the gas-phase dissociation PH2(NEt2) → PH(NEt2) + H was studied in CCSD(T)//ωB97X-D3(BJ) (remark: not checked against measurements), where its bond dissociation energy at 0 K equals 3.10 eV.
the gas-phase dissociation Hdmae → (CH3)2NCHCH2OH + H (parent molecule: 2-dimethylaminoethanol) was studied in PBE0-D3(BJ)//ωB97X-D3(BJ) (remark: not checked against measurements), where its bond dissociation energy at 0 K equals 3.70 eV.
Within PBE0-D3(BJ)//ωB97X-D3(BJ), SiF(NH2)3 → Si(NH2)3 + F (gas phase) (remark: not checked against measurements) is found to have a bond dissociation energy at 0 K of 6.77 eV.
Within PBE0-D3(BJ)//ωB97X-D3(BJ), the gas-phase dissociation NHMe → NMe + H (parent molecule: methylaminyl radical) (remark: not checked against measurements) is found to have a bond dissociation energy at 0 K of 3.50 eV.
the gas-phase dissociation MoCpCl(CO) → MoCp(CO) + Cl was studied in r2SCAN-D4//ωB97X-D3(BJ) (remark: not checked against measurements; a ground state's spin is unsure), where its bond dissociation energy at 0 K equals 4.64 eV.
the gas-phase dissociation Cr(acac) → Cr + acac (acac: acetylacetonato) was studied in r2SCAN-D4//ωB97X-D3(BJ) (remark: not checked against measurements), where its bond dissociation energy at 0 K equals 3.35 eV.
the gas-phase dissociation InMe2(iPr) → InMe(iPr) + CH3 was studied in CCSD(T)//ωB97X-D3(BJ) (remark: not checked against measurements), where its bond dissociation energy at 0 K equals 2.67 eV.
Within PBE0-D3(BJ)//ωB97X-D3(BJ), the gas-phase dissociation Ni(MeCp)H → NiH + MeCp (remark: not checked against measurements) is found to have a bond dissociation energy at 0 K of 2.74 eV.